First-principles data

K5Na7O6 (space group P1) (metal: K, role: anode) was studied in r2SCAN meta-GGA, where its K storage capacity down to 0.05 V equals 0 mAh/g.